First-principles data

compound & space group & case & functional & remark & result \\
\hline
rhombohedral AlZnSbS & R3m & - & r2SCAN & - & density 4.139 g/cc; average nearest-neighbor distance 2.423 Å; unit-cell edge length a 4.151 Å; cell parameter along the c axis 19.86 Å; mean distance between the antimony site and the 4 closest atoms 2.592 Å \\
monoclinic CdZn$_5$Te$_5$Se & Cm & - & GLLB-SC & - & electron band mass 0.10 m0 \\
Na2TiSe3 & Imm2 & on the lattice of Ag2TiSe3 & HSE06 & - & calculated minimum direct band gap 2.792 eV \\
rhombohedral As$_2$S$_2$Te & R3m & - & vdW-DF2 & - & electron band mass 0.17 m0 \\
tetragonal AlMn$_2$Ge & I4mm & uniaxially strained by -1% along [110] & r2SCAN & - & mean transverse normal strain 0.229 % \\
monoclinic V$_4$C$_3$ & C2/m & - & r2SCAN-L & - & cell volume per atom 10.0 A^3/atom \\
orthorhombic SnS$_2$ (tin disulfide) & Pbcn & - & vdW-DF & - & lowest Γ-point phonon frequency excluding acoustic modes (imaginary reported as negative) 20.09 cm^-1 \\
LaNiCuSi & P-6m2 & - & PET-OMat-S (machine-learned potential) & - & C44 24.33 GPa; Voigt-Reuss-Hill Poisson ratio ν$_{VRH}$ 0.329; polycrystalline longitudinal sound velocity 4.650 km s⁻¹; isotropic aggregate V$_S$ 2.349 km s⁻¹; θ$_D$ from the mean sound velocity 298.1 K \\
monoclinic PbGe$_2$ & C2/m & - & HSE06 & - & calculated band gap 0.00 eV \\
KHBr2 & I4/mcm & - & HISS & - & calculated minimum direct band gap 6.146 eV \\
orthorhombic AlGaNAs & Pmn2$_1$ & - & MACE-MPA-0 (machine-learned potential) & - & G$_H$ 33.94 GPa; Young's modulus (Voigt–Reuss–Hill average) 88.92 GPa; Voigt-Reuss-Hill Poisson ratio ν$_{VRH}$ 0.310; empirical-model Hv 5.125 GPa; polycrystalline longitudinal sound velocity 5.141 km s⁻¹; isotropic aggregate V$_S$ 2.698 km s⁻¹ \\
tetragonal BiAg$_3$Se$_4$ & I-42m & - & HSE06 & - & ΔE$_f$ -0.13 eV atom⁻¹ \\
monoclinic PtPd$_3$Sr$_4$As$_4$ & C2 & - & MACE-MPA-0 (machine-learned potential) & - & cell volume per atom 24.0 A^3/atom \\
rhombohedral Ca$_2$BN$_2$I & R-3m & - & r2SCAN & - & density 3.361 g/cc; average nearest-neighbor distance 2.023 Å; unit-cell edge length a 3.943 Å; cell parameter along the c axis 27.06 Å; mean distance between the iodine site and the 6 closest atoms 3.319 Å \\
CuNiP & F-43m & - & r2SCAN & - & unit-cell edge length a 5.316 Å; density 6.773 g/cc; average nearest-neighbor distance 2.302 Å \\
CsLiZrBr4Cl2 & C2 & - & AM05 & doubtful & directional harmonic mean hole mass ⟨1/m$_h$*⟩⁻¹ 3.954 m0 \\